Simulation summary

Crystal	Case	Functional	Remark	Result
Sn at the coincidence boundary between Mo (110) and Ru (0001)	replacing the most compressed Mo, coverage one solute atom per 1.05 nm², 15:16 matching of surface cells, rotation 24.7°, Ru strain 3% and 0.9%	DFT-r2SCAN	not checked against measurements; an idealized interface, with no sites tried inside the Ru	dopant or impurity segregation energy, bulk Mo substitutional site as zero (negative if trapped) -0.30 eV
dissociation of adsorbed HCOOH into adsorbed HCOO and H on CO-precovered Rh(211) (9.4 CO per nm²)	in-plane cell area 1.07 nm²	harmonic transition-state theory on RPBE//rev-vdW-DF2	the reactant is unbound in this method, so this means little	log10(k<sub>f</sub>/s⁻¹) at 200 °C -1.2; log10(k<sub>f</sub>/s⁻¹) at 300 °C 1.1; log10(k<sub>f</sub>/s⁻¹) at 400 °C 2.7
bare (111)-oriented copper surface	surface Cu atom (bonded to 9 Cu, and to F of the adsorbate; level with the adsorbate-free surface's top heavy atom; one of 5 alike) beside intact adsorbed SnF4, adsorbed at a surface density of 1.14 × 10¹⁴ per cm²	r²SCAN+rVV10	partly dissociated, with a bond stretched by over 18%	length of the shortest copper–copper bond 2.47 Å; largest bond length d(Cu–Cu) 2.57 Å; substrate–adsorbate bond distance d(Cu–F) 2.15 Å
aminated (001) surface of monoclinic HfO<sub>2</sub> with 3.8 bridging NH<sub>2</sub> and 3.8 bridging OH groups per nm²	surface Hf atom (bonded to 5 O and N, and to O of the adsorbate; 1.2 Å below the adsorbate-free surface's top heavy atom) beside intact adsorbed H2O, adsorbed at a surface density of 0.95 × 10¹⁴ per cm²	PBEsol ΔSCF on r²SCAN+rVV10 geometries	its lab check passed, but had no case like this; the surface is metastable, as it has a lower form; at best metastable, as a reacted form is lower; less sure for a transition metal in a compound	Hf 4f7/2 core-level shift with respect to the substrate line -0.11 eV
clean Ge(100)-p(2×2) with buckled dimers	Hf atom (bonded to 4 N, and to 2 Ge of the surface) of intact adsorbed Hf(NMe2)4, adsorbed at a surface density of 0.78 × 10¹⁴ per cm²	r²SCAN on r²SCAN+rVV10 geometries	less sure, as electrons probably drifted into a level that the hole pulls down	net Bader charge of the core-ionized hafnium atom, core-hole charge included 2.13 e; change in adsorbate Bader electron population from the ground state to the core-hole state (overestimates electron transfer) 0.56
rhombohedral YOF	iridium on the yttrium site (Ir<sub>Y</sub>)	G₀W₀@r²SCAN + r²SCAN relaxation energies	spin-orbit coupling matters here, and is left out; less sure for a partly filled d or f shell; a charge may not be stable; the host's gap may be too narrow; not converged with the cell's size; not checked against measurements	E(2+/+) - E<sub>VBM</sub> 2.62 eV
deposition of Mo5Si3(s) from 5 Mo(CO)6(g), 3 SiHCl3(g) and 3 H2(g) with release of 30 CO(g) and 9 HCl(g)	-	CCSD(T) with measured sublimation enthalpies and rev-vdW-DF2's formation energy of the solid	-	change in enthalpy on reaction, ΔH, at 298 K 16.14 eV
one extra Ni atom in amorphous SiC:H containing 42% H	q = +2, E<sub>F</sub> = E<sub>g</sub>/2 above the VBM, average of the lowest-energy sites of all cells	HSE06 on r²SCAN geometries	not checked against measurements; the glass is a bond-switching model	E<sub>sol</sub> (ref. free Ni atom) 0.32 eV